Computed values

- solid Dy(C11H24N3)(C5H5)2 (C11H24N3 has SMILES CC(C)[N-]C(=NC(C)(C)C)NC(C)C), molecular crystal, space group Pbca, 8 formula units per primitive cell: rev-vdW-DF2 mean Dy-N bond length 2.301 angstrom, mean Dy-C bond length 2.671 angstrom, shortest intermolecular d(C···H) 2.67 angstrom, nearest H–H distance between neighbouring molecules 2.15 angstrom, nearest C–C distance between neighbouring molecules 3.49 angstrom